First-principles data

At the r²SCAN+D3(BJ) level, C2H4S2 (#33) (+0.75% [010]/[100] shear strain) shows a stress in shear of 0.015 GPa.